Computed values

- SnBa2GeN (P2_1/m): r2SCAN+rVV10 field gradient Vzz (Sn) -17.5 ×10²¹ V/m², field gradient's asymmetry (Sn) 0.81, field gradient Vzz (Ge) -5.49 ×10²¹ V/m², field gradient's asymmetry (Ge) 0.28, quadrupole coupling size (Ge) 26.0 MHz, highest NQR line (Ge) 4.31 MHz
- RbSc3F10 (Pmma): r²SCAN field gradient Vzz (Rb) -3.41 ×10²¹ V/m², field gradient's asymmetry (Rb) 0.78, quadrupole coupling size (Rb) 11.0 MHz, highest NQR line (Rb) 6.05 MHz
- RhFeZnO4 (Imma): r2SCAN+U field gradient Vzz (Zn) -1.19 ×10²¹ V/m², field gradient's asymmetry (Zn) 0.45, quadrupole coupling size (Zn) 3.50 MHz, highest NQR line (Zn) 1.01 MHz, field gradient Vzz (Fe) 0.91 ×10²¹ V/m², field gradient's asymmetry (Fe) 0.73
- Al3Sr (P6_3/mmc): r²SCAN field gradient Vzz (Sr) -1.23 ×10²¹ V/m², field gradient's asymmetry (Sr) 0.00, quadrupole coupling size (Sr) 9.05 MHz, highest NQR line (Sr) 1.51 MHz, field gradient Vzz (Al) -0.35 ×10²¹ V/m², field gradient's asymmetry (Al) 0.84